Calculated properties

orthorhombic CaRh5P3 (space group Cmcm, No. 63), (001) facet by r2SCAN => surface energy γ 1.43 J m-2
tetragonal AgZn2GaSe4 (space group I-4, No. 82) by HSE06 => calculated smallest valence-to-conduction band separation at the same k-point 1.58 eV, calculated band-gap energy (incl. SOC) 1.47 eV
SrHI (space group P4/nmm) by r²SCAN+rVV10 => D_calc 4.61 g/cm3, energy relative to the most stable decomposition products -45 meV per atom, cohesive energy 3.30 eV atom⁻¹ [experiment: density 4.43 g/cm³ (PbClF type, 298 K)]
Ti3Zn3C (space group Fd-3m) by r2SCAN => modulus of rigidity (G) 98 GPa, Young's modulus E 239 GPa